First-principles data

thortveitite-type indium digermanate (C2/m, monoclinic), arsenic incorporated on the indium sublattice (As(In)), 1 out of 6 by GW (G₀W₀@HSE06) -> calculated widest gap near the Fermi level 4.195 eV, calculated gap between filled and empty levels 4.195 eV [expt.: undoped In2Ge2O7 (C2/m): band gap = 4.43 eV]
La2WO6 (P21/c), Cl substituting for O (site 2 of 3), 4.17% Cl by hybrid DFT (HSE06) (remark: doubtful: differences from other cells or methods may come from unequal k-meshes, smearings or other settings) -> largest spin moment on one atom 0.452 μB
beta-Ga2Se3 (Cc), Cd substituting for Ga (site 2 of 2), 1 in 20 by r2SCAN+rVV10 (remark: doubtful: it includes the strain energy of another functional's geometry) -> substitution energy 1.00 eV
(100) InKTe2 surface (I4/mcm, tetragonal), t_film = 17.1 Å by MGGAC -> electron affinity 3.86 eV
(11-20) Pd3Fe surface (R-3m, rhombohedral), t_film = 5.4 Å by DFT (LDA) -> density of states within about 0.2 eV of the Fermi level 1.189 states/eV per atom, spin polarisation near the Fermi level -30.73 %, largest spin moment on one atom 3.272 μB
MoWO6 (Pm, monoclinic), ultrathin sheet, 1L nanosheet by rev-vdW-DF2 -> energy of formation -2.12 eV per atom
(10-11) trigonal dilithium hexafluorozirconate surface, t_film = 12.6 Å by HISS (remark: doubtful: it includes the strain energy of another functional's geometry) -> surface energy 0.37 J/m²
(100) dilithium oxide surface (P4_2/mnm, tetragonal), t_film = 10.7 Å by r2SCAN+D4 -> ionization potential 3.34 eV
Al2Ni5Ge (C2/m, monoclinic), silicon incorporated on the aluminum sublattice (Si(Al)), 1 out of 8 by HISS -> density of states within about 0.4 eV of the Fermi level 0.362 states/eV per atom
Sn2GeSeTe2 (P3m1, trigonal), bismuth incorporated on the selenium sublattice (Bi(Se)) (next to 6 Sn), 1 out of 6 by PET-OMat-S (machine-learned potential) -> substitution energy 1.31 eV
(100) PtPdGe surface (I-4m2, tetragonal), t_film = 6.0 Å by DFT (LDA) (remark: doubtful: it includes the strain energy of another functional's geometry) -> surface energy 1.59 J/m²
Bi3Ag2Au3 (P6_3/mcm, hexagonal), neutral gold on the silver site (Au(Ag)), 32 atoms/cell by DFT (r2SCAN) -> density of states within about 0.4 eV of the Fermi level 0.373 states/eV per atom
(110) NiPd2Te2 surface (Ibam, orthorhombic), t_film = 10.9 Å by hybrid DFT (HSE06) -> calculated band gap 0.00 eV
(10-11) Bi4Rh2Mg surface (R-3m, rhombohedral), t_film = 11.6 Å by DFT (r2SCAN) (remark: doubtful) -> density of states within about 0.2 eV of the Fermi level 0.642 states/eV per atom
PtTa5 (Cmmm, orthorhombic) by MGGAC -> density of states within about 0.4 eV of the Fermi level 0.791 states/eV per atom
Sr4Cu4Si7Ge (Cm) by DFT-PBEsol -> energy of formation -0.42 eV per atom
Ga8Mg3Sr3 (C2/m, monoclinic), neutral strontium-site vacancy (V(Sr)) (site 1 of 2), vs. pure elements, 28 atoms/cell by MS-B86bl (remark: doubtful: it includes the strain energy of another functional's geometry) -> defect formation energy 2.71 eV
GaAu2LaSi (P4/nmm, tetragonal) by DFT-PBEsol -> lowest optical phonon at the zone centre (negative if imaginary) 56.17 cm⁻¹
AlAu4ScMg2 (R-3m, rhombohedral) by DFT-PBEsol -> density of states within about 0.4 eV of the Fermi level 0.377 states/eV per atom
Y6Ge2Se3S (P-1, triclinic) by r2SCAN-L -> density of states within about 0.4 eV of the Fermi level 0.293 states/eV per atom
CdMg3Se4 (P-43m, cubic), neutral cadmium-site vacancy (V(Cd)), 32 atoms/cell by r2SCAN+rVV10 -> net spin moment of the cell 2 μB, largest spin moment on one atom 0.240 μB
InBN2 (I-42d), (110) surface, 6.3 Å film by DFT-PBEsol -> calculated band gap 0.60 eV
Ga2Ni4ZrLa (P-6m2, hexagonal), iron incorporated on the nickel sublattice (Fe(Ni)) (10-fold site), 25% Fe substitution by hybrid DFT (HSE06) -> density of states within about 0.4 eV of the Fermi level 0.418 states/eV per atom, spin polarisation near the Fermi level 12.38 %, net spin moment of the cell 3.773 μB, largest spin moment on one atom 3.307 μB
Zn2HgCd3Se6 (Cm, monoclinic), neutral selenium-site vacancy (V(Se)) (next to 2 Cd, 1 Hg and 1 Zn), 36 atoms/cell by hybrid DFT (HSE06) -> mean outward shift of the defect site's first shell of neighbours -0.247 Å, largest shift of a host atom 1.475 Å